Calculated properties

r²SCAN+rVV10 run on clean (111)A surface of GaAs with 2×2 reconstruction, neutral Be atom on Ga's site, surface supercell of 1.66 nm² (remark: this method missed its lab check; a carrier lies partly on the slab's underside) finished: ΔE(5→1) for segregation between atomic layers (negative if favourable) = 0.12 eV, ΔE_seg from the 5th to the 3rd atomic layer (negative favours segregation) = -0.02 eV